Simulation summary

According to one-shot HSE06 on r²SCAN+rVV10 orbitals and geometries, a freestanding (100)-oriented ZrO2 thin film 6 cation layers thick, cut from the ferroelectric orthorhombic Pca2_1 phase (polar axis along c, 1×2 supercell, clean surfaces, 2 Gd substituting for Zr in the outermost cation layer, 1 O vacancy, both per 51 Å² supercell) (remark: not checked against measurements; the doped film is only metastable) has an energy of solution of bixbyite Gd2O3 with formation of monoclinic ZrO2 of 0.204 eV per Gd. At the LDA on r²SCAN+rVV10 geometries level, a freestanding (100)-oriented HfO2 thin film 6 cation layers thick, cut from the ferroelectric orthorhombic Pca2_1 phase (polar axis c, 1×2 cell, bare, doped with 2 Gd for Hf and 1 O vacancy per 51 Å² cell, dopants in the middle layers) (remark: not checked against measurements; the doped film is only metastable) shows an energy of solution of bixbyite Gd2O3 with formation of monoclinic HfO2 of 0.584 eV per Gd and an unsigned change in vacuum-level step relative to the undoped film of 0.39 eV. According to PBEsol on r²SCAN+rVV10 geometries, a free-standing (100) film of 6 cation layers cut from polar orthorhombic (Pca21) Hf0.5Zr0.5O2 (polar axis c, Hf and Zr in alternate planes, 1×2 cell, bare, doped with 2 Gd for Hf and 1 O vacancy per 51 Å² cell, dopants in the middle layers) (remark: not checked against measurements; the doped film is only metastable) has an energy of solution of bixbyite Gd2O3 with formation of monoclinic HfO2 of 0.541 eV per Gd.